intermetallic LiRh [P6̄m2], (0001) surface by r²SCAN -> γ_surf 1.3 J m-2
GaAs:Hg (N_Hg = 10^15.5 cm⁻³, T_growth = 550 °C, anion share = 0.42) by VASP (PBEsol) (remark: in holes, at the solubility limit) -> log10 of the maximum achievable doping in cm⁻³ 17.00
H|Si1Ge3Si1|H at +2.1% strain with 4×10¹² holes per cm² by our DFT code (LDA, charged gate) -> Stark-induced change in the band gap -27 meV, t_CET 1.94 nm
Mo3Se4 [R-3] by r2SCAN+rVV10 -> mass density 6.70 g/cm3, cohesive energy per atom 4.71 eV/atom, DOS at the Fermi level 0.648 per eV per atom [observed: density 6.81 g/cm³ (rhombohedral Chevrel phase)]
SrY2S4 [Fd-3m], interstitial H by the study of a defect (r2SCAN, against HSE06's band edges) -> defect formation energy (DFE) with E_F at the center of the band gap, under defect-favoring growth conditions 1.43 eV
thorium ditelluride [P6̄2m], (101̄0) surface by r2SCAN+rVV10 -> ionization potential (IP) 5.9 eV
gadolinium oxybromide [P4/nmm] by r2SCAN+rVV10 -> formation energy per atom -3.2 eV/atom
CsPd₂BiSb (cesium palladium bismuth antimonide) [I4mm], (103) surface by GGA-PBE (remark: perhaps lowered by a distortion) -> γ_surf 0.2 J m-2
ZrNi₂As (zirconium nickel arsenide) [Fm3̄m] by GGA-PBE -> formation energy per atom -0.4 eV/atom
La3Co4Ge2Si2 [I4/mmm] by r²SCAN -> mass density 6.88 g/cm3, formation energy ΔE_cp relative to the most competing phases 48 meV/atom, cohesive energy per atom 4.94 eV/atom, DOS at the Fermi level 0.51 per eV per atom
AuMo₆S₈ (gold molybdenum sulfide) [R3̄] by r²SCAN -> formation energy per atom -0.7 eV/atom
intermetallic LaYCu₄ [P6/mmm] by r²SCAN -> formation energy ΔE_cp relative to the most competing phases 4 meV/atom
Si, doped with 10^19.45 cm⁻³ B, grown at 850 °C by VASP (PBEsol with hybrid band edges) -> common logarithm of the number of holes per cubic centimeter 19.45, supersaturation of the dopant 0.0980 eV
LiTaSe₃ (lithium tantalum selenide) [C2] by r²SCAN -> mean atomic volume 24 Å^3/atom
KNaMoO₄ (potassium sodium molybdenum oxide) [Pnma] by r²SCAN -> total magnetic moment per atom 0.0 μB per atom
LaCo3 [R-3m] by r²SCAN -> formation energy per atom 0.2 eV/atom